First-principles data

Within r2SCAN, Ba2Bi2Si4O13 in C2/c is found to have a stiffness coefficient c11 of 114 GPa, a stiffness coefficient c12 of 21.6 GPa, a stiffness coefficient c13 of 43.9 GPa, a stiffness coefficient c22 of 117 GPa, a stiffness coefficient c23 of 66.3 GPa and a stiffness coefficient c33 of 135 GPa.
Within r²SCAN+rVV10, Ag₂CdGeTe₄ in I4̄ is found to have a stiffness coefficient c11 of 57.9 GPa, a stiffness coefficient c12 of 39.5 GPa, a stiffness coefficient c13 of 41.0 GPa, a stiffness coefficient c33 of 55.5 GPa, a stiffness coefficient c44 of 19.0 GPa and a stiffness coefficient c66 of 19.2 GPa.
Within r²SCAN+rVV10, POCl₂F in P2₁/c is found to have a stiffness coefficient c44 of 9.5 GPa, a stiffness coefficient c55 of 4.8 GPa, a stiffness coefficient c66 of 6.5 GPa, a stiffness coefficient c15 of -0.9 GPa, a stiffness coefficient c25 of -1.1 GPa and a stiffness coefficient c35 of 0.9 GPa.
Within r²SCAN+U, InCrVF₆ in P312 is found to have a stiffness coefficient c11 of 77.6 GPa, a stiffness coefficient c12 of 45.6 GPa, a stiffness coefficient c13 of 26.3 GPa, a stiffness coefficient c33 of 41.2 GPa, a stiffness coefficient c44 of 10.5 GPa and a stiffness coefficient c15 of 3.1 GPa.